amorphous In-Ga-Zn oxide (In:Ga:Zn = 1:4:1), O atom (bonded to 3 Ga; 2.89 Å from the defect) at an O vacancy holding two H (charge +2; as one H on metal and a hydroxyl; the missing O was bonded to 2 Ga and 1 Zn; nearest metals Ga at 1.8 Å, Ga at 1.9 Å, Zn at 2.6 Å, Ga at 2.9 Å and Ga at 3.7 Å); LAK on r2SCAN geometries (remark: such values missed their lab check; a learned potential made the glass); ¹⁷O quadrupolar coupling constant C_Q 5.84 MHz
amorphous InGaZnO_x (In/Ga/Zn molar ratio 1/3/2), O atom (bonded to 1 In, 1 Ga and 1 Zn; 2.91 Å from the defect) at an O vacancy with one H 3.6 Å away (charge -1; as H on metal; the missing O was bonded to 1 Ga and 3 Zn; the metals nearest to the vacant site are Zn at 1.2 Å, Ga at 1.6 Å, Zn at 2.4 Å, Ga at 3.0 Å and Ga at 3.5 Å); LAK on r2SCAN geometries (remark: such values missed their lab check; a learned potential made the glass; metals trap two of the electrons, and in HSE06 such forms are almost never as stable as charge +1); ¹⁷O quadrupolar coupling constant C_Q 6.01 MHz
amorphous InGaZnO_x (In/Ga/Zn molar ratio 3/2/1), O atom (bonded to 2 In, 1 Ga and 1 Zn at 1.90 to 2.31 Å), quenched sample no. 8, free of defects; LAK on r2SCAN geometries (remark: such values missed their lab check; a learned potential made the glass; the sign means little, as η is near 1); ¹⁷O quadrupolar coupling constant C_Q -1.86 MHz
amorphous Ga-Zn oxide (Ga:Zn = 1:5), O atom (bonded to 1 Ga and 2 Zn; 1.76 Å from the defect) at interstitial H (charge +1; as a hydroxyl; nearest metals Zn at 2.4 Å, Ga at 2.5 Å, Zn at 2.6 Å, Zn at 2.6 Å and Zn at 2.8 Å); LAK on r2SCAN geometries (remark: such values missed their lab check; a learned potential made the glass; includes a lasting rearrangement of the glass); ¹⁷O quadrupolar coupling constant C_Q 3.58 MHz
amorphous Ga$_2$O$_3$ (a-Ga$_2$O$_3$), O atom (bonded to 3 Ga; 3.80 Å from the defect) at interstitial H (charge -1; as H on metal; nearest metals Ga at 1.5 Å, Ga at 2.6 Å, Ga at 2.6 Å, Ga at 2.7 Å and Ga at 3.4 Å); r2SCAN meta-GGA (remark: such values missed their lab check; a learned potential made the glass; usually not the lowest form at this charge); ¹⁷O quadrupolar coupling constant C_Q 2.82 MHz; η (EFG) 0.43
amorphous Ga-Zn oxide (Ga:Zn = 2:1), O atom (neighbours Ga at 1.86 Å (which has 5 O), Ga at 1.87 Å (4 O), Zn at 1.94 Å (3 O); 2.48 Å from the defect) at an O vacancy with one H 2.8 Å away (charge -1; as H on metal; the missing O was bonded to 2 Ga and 1 Zn; the metals nearest to the vacant site are Ga at 1.5 Å, Ga at 1.5 Å, Zn at 2.6 Å, Ga at 3.5 Å and Zn at 3.5 Å); HSE06 on r2SCAN geometries (remark: such values missed their lab check; a learned potential made the glass; metals trap two of the electrons); ¹⁷O quadrupolar coupling constant C_Q 5.26 MHz; η (EFG) 0.61
amorphous InGaZnO_x (In/Ga/Zn molar ratio 2/1/3), O atom (bonded to 3 In and 1 Ga; 2.89 Å from the defect) at interstitial H (charge -1; as H on metal; nearest metals Ga at 1.6 Å, In at 2.1 Å, In at 2.9 Å, Zn at 3.4 Å and Ga at 3.7 Å); HSE06 on r2SCAN geometries (remark: such values missed their lab check; a learned potential made the glass; usually not the lowest form at this charge; includes a lasting rearrangement of the glass); ¹⁷O quadrupolar coupling constant C_Q 3.49 MHz
amorphous InGaZnO_x (In/Ga/Zn molar ratio 5/1/6), O atom (bonded to 3 In; 3.60 Å from the defect) at an O vacancy (charge 0; the missing O was bonded to 2 In and 2 Zn; nearest metals In at 1.8 Å, In at 1.9 Å, Zn at 2.0 Å, Zn at 2.6 Å and Ga at 3.7 Å); LAK on r2SCAN geometries (remark: such values missed their lab check; a learned potential made the glass); ¹⁷O quadrupolar coupling constant C_Q 3.98 MHz
amorphous In-Zn oxide (In:Zn = 2:1), O atom (bonded to 2 In and 1 Zn; to 3 In and 1 Zn without the defect; 2.39 Å from the defect) at an O vacancy holding one H (charge +1; as H on metal; the missing O was bonded to 3 In and 1 Zn; nearest metals In at 2.3 Å, In at 2.4 Å, In at 2.4 Å, Zn at 2.7 Å and In at 2.9 Å); HSE06 on r2SCAN geometries (remark: such values missed their lab check; a learned potential made the glass; the structure isn't a minimum in HSE06; includes a lasting rearrangement of the glass); ¹⁷O quadrupolar coupling constant C_Q 5.06 MHz
amorphous InGaZnO_x (In/Ga/Zn molar ratio 1/2/1), O atom (bonded to 2 In, 1 Ga and 1 Zn; to 2 In and 1 Ga without the defect; 3.53 Å from the defect) at interstitial H (charge -1; as a hydroxyl; nearest metals In at 2.7 Å, In at 2.9 Å, Ga at 3.1 Å, Ga at 3.2 Å and In at 3.2 Å); r2SCAN meta-GGA (remark: such values missed their lab check; a learned potential made the glass; metals trap two of the electrons, and in HSE06 such forms are almost never as stable as charge +1; includes a lasting rearrangement of the glass); ¹⁷O quadrupolar coupling constant C_Q -3.75 MHz; η (EFG) 0.15
amorphous In-Ga oxide (In:Ga = 2:1), O atom (bonded to 3 In and 1 Ga; 2.94 Å from the defect) at an O vacancy with one H 2.6 Å away (charge -1; as H on metal; the missing O was bonded to 3 In and 1 Ga; the metals nearest to the vacant site are In at 1.7 Å, Ga at 2.2 Å, In at 2.2 Å, Ga at 2.5 Å and Ga at 3.5 Å); HSE06 on r2SCAN geometries (remark: such values missed their lab check; a learned potential made the glass; metals trap two of the electrons, and in HSE06 such forms are almost never as stable as charge +1); ¹⁷O quadrupolar coupling constant C_Q 2.93 MHz
indium gallium oxide (amorphous, 1 In per 5 Ga), O atom (bonded to 1 In and 2 Ga; 2.62 Å from the defect) at interstitial H (charge -1; as H on metal; nearest metals Ga at 1.6 Å, Ga at 2.9 Å, In at 3.4 Å, In at 3.4 Å and Ga at 3.5 Å); LAK on r2SCAN geometries (remark: such values missed their lab check; a learned potential made the glass; usually not the lowest form at this charge); ¹⁷O quadrupolar coupling constant C_Q 5.81 MHz
gallium zinc oxide (amorphous, 5 Ga per 1 Zn), O atom (bonded to 3 Ga; 3.15 Å from the defect) at interstitial H (charge -1; as H on metal; nearest metals Ga at 1.6 Å, Ga at 2.6 Å, Ga at 2.7 Å, Ga at 2.8 Å and Zn at 2.9 Å); HSE06 on r2SCAN geometries (remark: such values missed their lab check; a learned potential made the glass; usually not the lowest form at this charge); ¹⁷O quadrupolar coupling constant C_Q 4.62 MHz
indium zinc oxide (amorphous, 1 In per 1 Zn), O atom (bonded to 4 Zn; 3.40 Å from the defect) at an O vacancy with one H 2.3 Å away (charge -1; as H on metal; the missing O was bonded to 1 In and 3 Zn; the metals nearest to the vacant site are In at 1.9 Å, Zn at 2.0 Å, Zn at 2.2 Å, Zn at 2.2 Å and In at 3.0 Å); LAK on r2SCAN geometries (remark: such values missed their lab check; a learned potential made the glass; it may ionize in a larger cell; metals trap two of the electrons, and in HSE06 such forms are almost never as stable as charge +1); ¹⁷O quadrupolar coupling constant C_Q 2.75 MHz
amorphous In-Zn oxide (In:Zn = 1:2), O atom (bonded to 1 In and 3 Zn; 3.10 Å from the defect) at an O vacancy (charge 0; the missing O was bonded to 1 In and 3 Zn; nearest metals Zn at 1.7 Å, Zn at 1.8 Å, In at 2.2 Å, Zn at 2.7 Å and In at 3.0 Å); r2SCAN meta-GGA (remark: such values missed their lab check; a learned potential made the glass; it may ionize in a larger cell; includes a lasting rearrangement of the glass); ¹⁷O quadrupolar coupling constant C_Q 2.57 MHz; η (EFG) 0.52
gallium zinc oxide (amorphous, 1 Ga per 1 Zn), O atom (bonded to 2 Ga and 1 Zn at 1.81 to 1.95 Å), quenched sample no. 3, free of defects; r2SCAN with semicore states (remark: such values missed their lab check; a learned potential made the glass); ¹⁷O quadrupolar coupling constant C_Q 6.14 MHz